Simulation summary

r2SCAN+rVV10 run on wurtzite Al0.67Sc0.33N with B on 2.08% of the cation sites, stress-free, one quasi-random Al31Sc16BN48 cell, single domain finished: clamped-ion piezoelectric constant e33 = -0.49 C/m², internal-strain part of the piezoelectric constant e33 = 3.16 C/m², clamped-ion elastic constant C33 = 369 GPa
CCSD(T)//ωB97X-D3(BJ) run on gas-phase electron-impact dissociative ionization e + MoF(OH) → Mo(OH)⁺ + F + 2e (remark: not checked against measurements) finished: thermochemical threshold energy at 0 K = 13.00 eV
rev-vdW-DF2//r2SCAN+rVV10 run on bare W(110) surface, reaction Si(OH)(OtBu)3 → C12H27O4Si* + H* (by C-H scission; Si(OH)(OtBu)3 = tris(tert-butoxy)(hydroxy)silane), surface cell area 1.13 nm² (remark: r2SCAN+rVV10 missed its lab check on barriers; crowded by its periodic images; the adsorbed molecule has a nearly broken bond) finished: activation barrier (from the adsorbed state) = 0.46 eV
r2SCAN run on monoclinic hafnium dioxide (No. 14), H in an interstitial position neighboring a Sn atom occupying a Hf lattice site (H_i–Sn_Hf), net charge +1 e (remark: such values missed their lab check, which had only other elements; the frozen core may make Hf's shifts 10 to 20% too large) finished: initial-state Hf 4f binding-energy shift from the perfect crystal (one atom 2.9 Å from the defect's centre) = 0.28 eV, initial-state Hf 4f binding-energy shift from the perfect crystal (one atom 3.1 Å from the defect's centre) = 0.36 eV, initial-state Hf 4f binding-energy shift from the perfect crystal (one atom 4.1 Å from the defect's centre) = 0.19 eV
DD-PBE0 on HSE06 geometries run on silicon, Se-vacancy complex (V_Si–Se_Si), charge +1, spin 1/2, about Cs symmetry, nucleus: Si with 4 Si at 2.35 to 2.36 Å, 5.89 Å from the atom with the most spin (remark: the isotropic part lacks core polarization) finished: isotropic ²⁹Si hyperfine coupling a = -11.2 MHz, axial ²⁹Si hyperfine coupling b (A∥ = a + 2b) = -1.81 MHz
ωB97M-V//ωB97X-D3(BJ) run on ligand redistribution SiBr4(g) + Zn(C2H5)2(g) → SiBr3CH2CH3(g) + Zn(C2H5)Br(g) (remark: not checked against measurements) finished: activation enthalpy at 298 K (from separated reactants, singlet path) = 82.2 kJ/mol
optB88-vdW//r2SCAN+rVV10 run on methylated a-SiO2 slab modeling SiOCH, bearing 2.8 Si-CH3 groups and 1.4 OH groups per nm², reaction acetone → C3H6O(CH3)* (in which the surface's Si-C bond parts, with what it took from the surface in brackets), surface cell area 1.45 nm² (remark: r2SCAN+rVV10 missed its lab check on barriers; one patch of a glass that a learned potential made; the slab may have a lower form) finished: activation barrier (from the adsorbed state) = 3.09 eV, transition-state energy (relative to the separated reactants) = 2.11 eV
r2SCAN+rVV10 run on bare Ru(0001) surface, reaction [C4H10O3P]* + HfI4 → I* + [C4H10O3P]HfI3* at a full inhibitor layer of butylphosphonic acid (bound by BuPO3H2 → PC4H10O3* + ½ H2; 5.7 per nm²), less one molecule per cell,, surface cell area 1.57 nm² (remark: not checked against measurements; a chelated product may be lower; the reference layer relaxed to a lower form) finished: reaction energy (from the separated reactants to the adsorbed products) = -1.76 eV
PBE0-D3(BJ)/SMD//B3LYP-D4 with 12 explicit outer waters run on aqueous-phase ligand exchange between [VO(O2)(OH)(H2O)2] and H2O2 yielding [VO(HO2)(O2)(H2O)2] + H2O, ligand, in any protonation state: peroxide (remark: not checked against measurements, and ωB97M-V/SMD's mean absolute error on binding constants is 1.8 log units; a species may have a lower form) finished: log10 of the equilibrium constant at 25 °C = 5.6
PBEsol on r2SCAN+rVV10 geometries run on a free-standing (110) film of 6 cation layers cut from anatase (I41/amd) TiO2, bare (remark: not checked against measurements) finished: surface energy (mean of both faces) = 1.14 J/m2, magnitude of the difference between its faces' vacuum levels = 0.00 eV
r2SCAN-D4//ωB97X-D3(BJ) run on the gas-phase dissociative ionization e⁻ + GeCl3(dmae) → GeCl2(dmae) + Cl⁺ + 2 e⁻, dmae: 2-dimethylaminoethoxo (remark: not checked against measurements) finished: thermochemical threshold energy at 0 K = 16.48 eV
rev-vdW-DF2 run on pristine Au(111), ordered monolayer of the thiol C8H18S (R-SH → RS* + ½ H2, R = octyl), 5.49 molecules per square nanometre, with 2 in the computational cell (remark: this kind of calculation missed its lab check; without the metal adatoms that real thiolates bind; without the herringbone reconstruction) finished: monolayer thickness (from the uncoated surface's top atom to the molecules', not counting H) = 11.3 Å
harmonic transition-state theory on optB88-vdW//rev-vdW-DF2 run on the reaction CH2NH* → CH2* + NH* on Ni/Si-terminated NiSi(010) (axes b < a < c) (remark: the same calculation in rev-vdW-DF2 missed its lab check on barriers) finished: log10 of the forward rate constant in s⁻¹ (200 °C) = -3.0, log10 of the forward rate constant in s⁻¹ (300 °C) = -0.1, log10 of the forward rate constant in s⁻¹ (400 °C) = 2.0, log10 of the backward rate constant in s⁻¹ (300 °C, per site at unit coverages) = -6.2, log10 of the reaction probability per collision from the gas (300 °C) = 0.0
ωB97X-D3(BJ) run on gaseous SnCl3(acac)⁺, doublet, cation of: (acetylacetonato)trichlorotin finished: smallest Cl-Sn-O angle = 81 degrees, largest Cl-Sn-O angle = 164 degrees, O-Sn-O angle = 76 degrees
r2SCAN run on Cl substitution for Mo at the (114)[1-10] symmetric tilt GB in C11b-type MoSi2, area per solute atom of 0.81 nm² (remark: not checked against measurements; the host has moments that may be an artifact; the fracture surfaces are metastable) finished: Rice-Wang change in the work of separation per solute atom (negative if embrittling) (solute at its most stable site on either fracture surface) = -6.06 eV, change in the work of separation per area (solute at its most stable site on either fracture surface) = -1.19 J/m², free-surface segregation energy from a substitutional site in bulk MoSi2 (negative if bound) (solute at its most stable site on either fracture surface) = -8.40 eV
r2SCAN+rVV10 run on unsupported 8-cation-layer (101) slab cleaved from ferroelectric o-Hf0.5Zr0.5O2 (Pca21), polar axis: c, ordering: alternate Hf and Zr planes, adsorbate loading per face: 2 H2O per 37 Å² (remark: not checked against measurements) finished: energy of the crystal that it was cut from relative to the bulk monoclinic (P21/c) phase = 38.7 meV per cation
LDA run on zinc blende GaN with Gd on 4.17% of the cation sites, stress-free, one quasi-random Ga46Gd2N48 cell (remark: not checked against measurements) finished: energy relative to the wurtzite phase = 16.6 meV per formula unit
r2SCAN run on La-doped rocksalt AlN with 8.33% of the cation sites substituted, fully relaxed Al44La4N48 supercell, one special quasi-random structure (remark: the same calculation in r2SCAN+rVV10 missed its lab check) finished: energy relative to the wurtzite phase = 522.7 meV per formula unit
HISS run on O vacancy near the amorphous Al2O3/amorphous InGaZnO4 interface, 0.6 Å from interface 1 on the amorphous Al2O3 side (remark: one site in one model; shallow levels aren't counted; a lower structure may be missing) finished: stable charge across the gap of amorphous InGaZnO4 = 2 e
HISS run on germanium, Sb-vacancy complex (V_Ge–Sb_Ge), total magnetization (μB): 1 for q = -2, 0 for q = -3 (remark: such values missed their lab check) finished: emission width at 0 K (electron capture at charge -2) = 0.09 eV, emission width at 0 K (hole capture at charge -3) = 0.05 eV
optB86b-vdW on r2SCAN geometries run on hafnium mononitride (No. 225), Mn diffusing by the vacancy mechanism, replacing hafnium, with a hafnium-site vacancy as its partner (remark: the same calculation in r2SCAN missed its lab check) finished: activation energy of diffusion at a fixed vacancy concentration = 3.37 eV
PBE0-D3(BJ) run on gaseous Nb(NtBu)(NMe2)3 finished: dipole moment = 0.88 D, HOMO energy = -5.56 eV, calculated HOMO-LUMO gap = 5.28 eV, zero-point energy = 974.9 kJ/mol, standard entropy at 298 K = 638 J/(mol K), harmonic wavenumber of the strongest infrared band = 2968 cm-1
r2SCAN+rVV10 run on Gd-substituted Al0.83Sc0.17N in the layered hexagonal phase, kept flat, with Gd at 4.17% cation-site occupancy, fully relaxed Al38Sc8Gd2N48 supercell, one special quasi-random structure finished: volume per cation site = 21.32 Å³, c/a ratio = 1.266
r2SCAN+rVV10 run on anatase TiO2 co-doped with 1 Y on Ti and 1 Cl on O sites per 8 formula units, lowest-energy ordering found, mechanically free, monoclinic Cm, ideal anatase axes chosen so that a ≤ b (remark: not checked against measurements; functionals give different space groups; includes local shifts around the defects) finished: mean polar displacement of Ti along a = 0.000 Å, mean polar displacement of Ti along b = 0.055 Å, mean polar displacement of Ti along c = 0.014 Å
ωB97M-V//PBE0-D3(BJ) run on the gas-phase reaction GaMe2(OiPr) + H2O → GaMe(OH)(OiPr) + CH4 (remark: not checked against measurements; the barrier from the reactants' complex may be much higher) finished: activation enthalpy at 298 K (one step, from separated reactants) = 63.6 kJ/mol, Gibbs energy of activation at 298 K and 1 bar (one step, from separated reactants) = 110 kJ/mol, Gibbs energy of activation at 500 K and 1 bar (one step, from separated reactants) = 143 kJ/mol, Gibbs energy of activation at 700 K and 1 bar (one step, from separated reactants) = 174 kJ/mol
rev-vdW-DF2 on r2SCAN+rVV10 geometries run on one K atom on defect-free freestanding single-layer 1T-PtSe2 (remark: the same calculation in r2SCAN+rVV10 missed its lab check) finished: binding energy (at its deepest site, against the free atom, positive if bound) = 1.79 eV
r2SCAN run on an O vacancy in amorphous In-Zn oxide (In:Zn = 2:1) (remark: a learned potential made the glass; not checked against measurements; the RPA puts such levels lower in energy; leaves out sites that trap nothing; some of its traps are shallow in r2SCAN, and may ionise in a larger cell) finished: standard deviation over sites of the transition level (+2/0) = 0.33 eV, standard deviation over sites of the transition level (+2/0, after any downhill hop at each charge) = 0.31 eV, standard deviation over sites of the transition level (+2/0, with both charges kept at one site) = 0.35 eV
r2SCAN run on P substituting for Al at the (101)[010] symmetric tilt grain boundary in θ-CuAl2, one solute atom per 0.92 nm² (remark: not checked against measurements; a lower structure of the clean boundary exists) finished: Rice-Wang change in the work of separation per solute atom (negative if embrittling) (solute left where the cleavage finds it) = -0.28 eV, change in the work of separation per area (solute left where the cleavage finds it) = -0.05 J/m², free-surface segregation energy from a substitutional site in bulk CuAl2 (negative if bound) (solute left where the cleavage finds it) = -0.53 eV
r2SCAN run on Gd-substituted polar orthorhombic ZrO2 with Gd on 6.25% of cation sites and 1.56% of the O sites vacant to compensate it, -3% biaxial strain relative to the polar phase's (001) plane, lowest-energy orientation for this phase, one Zr30Gd2O63 SQS cell (remark: not checked against measurements) finished: energy relative to the polar Pca21 film = -56.5 meV per formula unit
scalar-relativistic MP2 run on neutral F atom interacting with a neutral La atom in vacuum, state: lowest found, energy reference: free atoms (remark: not checked against measurements) finished: interaction energy (0.2 Å apart) = 9018.5 eV, interaction energy (0.25 Å apart) = 5539.9 eV, interaction energy (0.3 Å apart) = 3665.4 eV, interaction energy (0.4 Å apart) = 1804.0 eV, interaction energy (0.45 Å apart) = 1297.6 eV, interaction energy (0.5 Å apart) = 953.5 eV
PBEsol run on LaMg2Pd (No. 63), at the r2SCAN equilibrium geometry, lattice constants ordered a < c < b finished: ballistic conductance per area (across the (001) plane) = 0.355 ×10¹⁵ S/m², ballistic conductance per area (across the (100) plane) = 0.467 ×10¹⁵ S/m², ballistic conductance per area (across the (010) plane) = 0.238 ×10¹⁵ S/m², ballistic conductance per area (across the (110) plane) = 0.442 ×10¹⁵ S/m², ballistic conductance per area (across the (101) plane) = 0.449 ×10¹⁵ S/m², ballistic conductance per area (across the (011) plane) = 0.325 ×10¹⁵ S/m²
PBEsol ΔSCF on HSE06 geometries run on Si(001) with an overlayer of SiO2 (model 2), Si atom (bonded to 1 F at 1.61 Å and 3 Si at 2.31 to 2.42 Å; bonded to the added F; 1.5 Å into the Si from the interface) at an O vacancy with added 2 F (charge 0; 0.4 Å into the amorphous SiO2 from the interface) in a stack (remark: atoms' shifts narrowly missed their lab check; one small model of the interface; the frozen core made Si's shifts 12% too large in test molecules) finished: core-level Si 2p binding-energy shift (relative to the mean line inside the Si without the defect) = 1.00 eV, initial-state part of the Si 2p shift (relative to the mean line inside the Si without the defect) = 0.66 eV, final-state (screening) part of the Si 2p shift (relative to the mean line inside the Si without the defect) = 0.34 eV